compound  symmetry  case  functional  remark  result  experimental value
Ta₃IrIn₃Bi₈SbO₂₈  P1  -  HSE06  -  computed direct gap Eg^dir 2.31 eV; computed band gap with SOC 1.78 eV; density 8.83 g/cm3; formation energy ΔEcp relative to the most competing phases 22 meV/atom  -
SnLa₄Sb₂  I4̄2d  -  r2SCAN  -  B0 53 GPa  -
Cs2Hf4Ta2N9  C2/m  -  r2SCAN+rVV10  -  average volume per atom 15.4 Å³ per atom  -
Nb₁₁TaSi₁₁B  Cm  (101̄) face  r2SCAN  -  surface energy 1.80 J/m²  -
Pd₃Te  I4/mmm  (001) face  r2SCAN  -  surface energy 0.13 J/m²  -
wurtzite BP  P6₃mc  -  HSE06 with spin-orbit coupling  -  computed E_gap 1.69 eV  BP (F-43m): band gap 2.0 eV (298 K)
Pt₆₃Th  Fm3̄m  -  r2SCAN  the magnetic order is undecided  net magnetic moment μ 0.21 μ_B/atom  -
Ti₆BiS₁₃Cl  P1  -  HSE06+D3  -  net magnetic moment μ 0.00 μ_B/atom  -
TiV2ZnC2  R-3m  -  r2SCAN  -  average volume per atom 11.4 Å³ per atom  -
Al₃ZnGeN₅  C222₁  -  HSE06  -  computed direct gap Eg^dir 4.37 eV  -
MgHgS₂HCl  P2₁/m  -  HSE06+D3  -  average volume per atom 20.2 Å³ per atom  -
Ca3La2Ni6  R-3m  -  r2SCAN+rVV10  -  density 4.86 g/cm3; formation energy ΔEcp relative to the most competing phases 33 meV/atom; crystal binding energy relative to isolated atoms 4.21 eV per atom; electronic density of states at the Fermi level N(EF) 0.65 per eV per atom  -
Fe₁₄Ca₄O₂₅  R32  -  r2SCAN+U  -  rigidity modulus 67 GPa; Young's modulus E 177 GPa  -
GaSbO4  I41md  -  HSE06  -  computed direct gap Eg^dir 2.84 eV; computed band gap with SOC 2.84 eV  -
SnRhCl₅  P2₁  (101̄) face  r2SCAN  -  VBM depth below vacuum 7.14 eV  -
CaTe2O2F10  P-1  -  r2SCAN+rVV10  -  net magnetic moment μ 0.00 μ_B/atom  -
Rh₂MgS₄  Fd3̄m  -  HSE06  -  computed E_gap 2.15 eV  -
pyrochlore Sn₂La₂O₇  -  H interstitial  the study of a defect in DD-RSH-CAM (with r2SCAN+rVV10's lattice and size correction)  -  EC − ED of interstitial hydrogen (DD-RSH-CAM) 0.97 eV; DD-RSH-CAM acceptor transition level of the defect relative to the valence band maximum 4.72 eV; distance of the deepest charge transition level from the closer band edge, calculated with DD-RSH-CAM 0.97 eV; E_f(H_i⁺) at the VBM (DD-RSH-CAM, relative to H₂ gas) -2.76 eV  -
SbTe₅  P2/m  (102) face  r2SCAN+rVV10  perhaps lowered by a distortion  surface energy 0.33 J/m²  -
ZrPtIn  P-62c  -  r2SCAN  -  average volume per atom 19.5 Å³ per atom  -
TiBiKO₄  P2₁/c  -  r2SCAN+rVV10  -  m*_DOS,e 2.56 m_e; valence-band DOS effective mass 4.88 m_e; smallest vertical gap to the next band up among states near the conduction band edge 0.00 eV; smallest principal value of the conduction-band effective mass tensor 0.71 m_e; energy separation between the CBM and the opposite-spin conduction band edge 0.00 eV; CB to CB+1 separation ΔE at the CBM k-point 0.00 eV  -
Th₂La₂O₇  Fd3̄m  -  r2SCAN+rVV10  -  average volume per atom 16.6 Å³ per atom  -
PtZn₂O₄  Cm  (311̄) face  r2SCAN  may be polar  surface energy 1.63 J/m²  -
Li2Mg3ZrO6  Fddd  neutral O vacancy  HSE06  -  change in total cell magnetization due to one vacancy 0.00 Bohr magnetons  -